{"compound": "reaction Al(C2H5)3* → Al(C2H5)2* + C2H5* on Al-terminated γ-TiAl(110) precovered with 6.6 C2H5 per nm²", "system": "simulation cell of 1.37 nm² in the surface plane", "method": "harmonic transition-state theory on optB88-vdW//rev-vdW-DF2", "remark": "the same calculation in rev-vdW-DF2 missed its lab check on clean surfaces' barriers; the barrier may be too high, as the path starts above the reactants' lowest state; the saddle has no imaginary mode on a rigid slab; the surface itself rearranges; the layer rearranges into a higher form than its reference, and a lower one may exist; may include a further rebuilding of the surface; may be too fast, as any rise to the separated fragments isn't counted", "log10 of the reactive sticking probability at 300 °C, assuming no blocking by the layer": -31.7}